Computed values

1. rhombohedral CuF₃ in R-3c, No. 167, evaluated at temperature T = 600 K: DFT-r2SCAN 50% thermal conductivity accumulation frequency at 100 nm grain size 101 cm⁻¹, 90% thermal conductivity accumulation frequency at 100 nm grain size 306 cm⁻¹
2. monoclinic Ag₂CdSiTe₃S in Cm, No. 8, evaluated at temperature T = 300 K: r²SCAN+rVV10 50% thermal conductivity accumulation frequency at 100 nm grain size 25 cm⁻¹, 90% thermal conductivity accumulation frequency at 100 nm grain size 83 cm⁻¹
3. tetragonal Be₂SeS in I-42d, No. 122, evaluated at temperature T = 600 K: DFT-r2SCAN 50% thermal conductivity accumulation frequency at 100 nm grain size 112 cm⁻¹, 90% thermal conductivity accumulation frequency at 100 nm grain size 229 cm⁻¹
4. tetragonal Sr₂GeO₄ in I4/mmm, No. 139, evaluated at temperature T = 300 K: DFT-r2SCAN 50% thermal conductivity accumulation frequency at 100 nm grain size 105 cm⁻¹, 90% thermal conductivity accumulation frequency at 100 nm grain size 365 cm⁻¹